Simulation summary

1. HfZrN2 (space group Pmmn): PBE frequency of the lowest Γ-point optical mode (negative values denote imaginary frequencies) 138.9 cm^-1
2. GeSiO4 (space group Pc), neutral point defect V_O (site 4 of 4), 24-atom cell, from the pure elements: PBE+D3(BJ) (remark: doubtful: it includes the strain energy of another functional's geometry) E_form 3.8 eV
3. CuC2N2S2 (space group P-1), point defect B_C, 25% B: PBE+D3(BJ) (remark: doubtful: the average over energy may be far from the value at the Fermi level itself, and can even change the other way) density of states N(E) averaged over approximately E_F ± 0.4 eV 0.358 states/eV per atom
4. zincblende InP, point defect Pb_In, 1 in 27: PBEsol (remark: doubtful) substitution energy 1.4 eV
5. TaW3C4 (space group Pm-3m): PET-OMAD-S (machine-learned potential) (remark: doubtful: the cell and its end members may not have kept one structure) ΔE_mix vs. Fm-3m TaC and Fm-3m WC 1.828 meV/atom
6. InGaNAs (11-20) surface (space group R3m), 5.7 Å film: r2SCAN CBM depth below vacuum 4.7 eV
7. MgTe, thin film exposing the (10-10) face, about 12 Å thick, with S for the outermost Te: HSE06@PBE valence band maximum below the vacuum level 6.2 eV
8. InGa2AlSb4 (space group R3m), neutral point defect V_Ga (site 2 of 2), 32-atom cell: r2SCAN mean outward displacement of first-shell atoms from the defect site -0.208 Å, max. displacement of host atoms 0.320 Å
9. LiIrGa2, (110) film, about 8 Å thick, with Ag for the outermost Li: PBEsol mean nearest-neighbor separation 2.568 Å, geometric thickness (center to center of the outermost atoms) 7.199 Å, first-neighbor distance from a substitutional site to the film's host atoms 2.672 Å
10. rock-salt ZrN (space group Fm-3m), (001) surface, 13.7 Å film: r2SCAN density of states N(E) averaged over approximately E_F ± 0.2 eV 0.298 states/eV per atom
11. TiVSi2 (space group Immm): PBEsol cell volume per atom 13 Å3/atom
12. MgCdGe2P4 (space group I-4): PET-MAD-S 1.6 (machine-learned potential) transverse sound velocity v_t of the polycrystalline aggregate 2.973 km/s, Θ_D (elastic) 350.7 K
13. 4H-Cu (0001) surface, 6.3 Å film: PBE+D3 (remark: doubtful: it includes the strain energy of another functional's geometry) surface formation energy 2.1 J/m2 [experimental value: Cu (Fm-3m): mean surface energy = 1.65 J/m² (solid-vapour)]
14. BSbO4 (space group I-4), neutral point defect V_B, 24-atom cell: r2SCAN (remark: doubtful: two programs disagree under PBEsol) calculated maximum bandgap in the neighbourhood of the Fermi energy 1.252 eV
15. IrO2, thin film exposing the (100) face, about 9 Å thick, with Se for the outermost O: PBEsol calculated bandgap energy 0.0 eV
16. Sr2HfRuO6 (space group I4/m), Cl substituting for O (6-fold site), 16.7% Cl: PBE (remark: doubtful) density of states N(E) averaged over approximately E_F ± 0.4 eV 0.258 states/eV per atom, spin polarization around the Fermi energy -58.76 %